Simulation summary

We ran PBEsol+DMFT on substitutional tin on the arsenic site (Sn(As)) in VPd5As (#123) (1-in-4 replacement) and found that its maximum long-time d-shell magnetic moment in the paramagnetic phase is 2.283 Bohr magnetons and its largest instantaneous d-shell magnetic moment is 2.710 Bohr magnetons. We ran rSCAN on MgGe2I6 (C2/m) and found that its directionally averaged hole effective mass (harmonic mean) is 0.910 mₑ. We ran HSE on a neutral phosphorus interstitial (P(i)) in Y8Ge3PS4 (#166) (32-atom supercell, referenced to the pure elements) (remark: doubtful: it includes the strain energy of another functional's geometry) and found that its E_form is 1.1 eV. We ran r²SCAN on a neutral Se vacancy (site 3 of 4) in MgPb2Se3 (P-3m1) (48-atom cell) and found that its mean outward relaxation of the nearest neighbours around the defect is -0.117 Å and its maximum host-atom displacement is 0.117 Å. We ran r²SCAN on substitutional tantalum on the hafnium site (TaHf) in K2PtCl6-type Rb2HfCl6 (1-in-4 replacement) and found that its net magnetic moment of the simulation cell (spin only) is 1 Bohr magnetons and its largest local magnetic moment (spin contribution) is 0.646 Bohr magnetons. When NaPoSe2 (#141) is calculated with HSE, the computed band gap Eg is 0.0 eV. When Ni3PdAu2Zn2 (#69) is calculated with SevenNet-l3i5 (machine-learned potential), the ΘD (elastic) is 263.5 K. We ran HSE06@PBE on a neutral missing gallium atom (VGa) (site 1 of 2) in Ga2O3 (#206) (40-atom supercell) and found that its computed widest band gap in the vicinity of the Fermi level is 2.277 eV, its computed HOMO-LUMO gap is 1.145 eV, its net magnetic moment of the simulation cell (spin only) is 3 Bohr magnetons and its largest local magnetic moment (spin contribution) is 0.367 Bohr magnetons. Measurements on undoped Ga2O3 (C2/m) find a band gap of 4.8 eV (approximate). We ran MACE-MPA-0 (machine-learned potential) on La2Co2GeSi (#99) and found that its c44 is 22.56 GPa, its Voigt-Reuss-Hill Poisson ratio ν_VRH is 0.239, its longitudinal acoustic velocity (polycrystalline average) is 3.730 km s⁻¹, its shear sound speed (polycrystalline) is 2.185 km s⁻¹ and its ΘD (elastic) is 264.3 K. When In2MnTi2S6 (#12) is calculated with GGA-PBEsol, the formation energy from the elements is -0.9 eV/atom. We ran mBEEF on RbIrPoO6 (#149) (remark: doubtful) and found that its CBM effective mass is 1.12 mₑ. When a sheet of CdCl2 (R-3m) (3 layers) is calculated with rev-vdW-DF2, the ionization energy is 8.1 eV. We ran r²SCAN on the (001) surface of CV2 (Pbcn) (5.0 Å film) and found that its density of states within about 0.2 eV of the Fermi energy is 0.615 states/eV per atom. When a neutral V vacancy in VMoMn4 (F-43m) (24-atom cell, from the pure elements) is calculated with r2SCAN+rVV10 (remark: doubtful: it includes the strain energy of another functional's geometry), the E_form is 3.6 eV. We ran HSE on a neutral Ti vacancy (site 3 of 3) in Ti5TaAl2C4 (P-3m1) (48-atom cell, from the pure elements) (remark: doubtful: it includes the strain energy of another functional's geometry) and found that its E_form is 8.0 eV. When Ti2TeSe6 (#12) is calculated with HSE12, the computed band gap Eg is 0.7 eV.